First-principles data

Calculations on Ca1 O3 (space group Aea2) with GGA-PBEsol yield a me* of 1.41 m_0.
With LAK, we obtain for the Pb_Bi defect in As1 Bi1 La4 Se2 (space group P2/m) (25% Pb doping) a density of electronic states g(E) within roughly 0.4 eV on either side of the Fermi level of 0.407 states/eV per atom.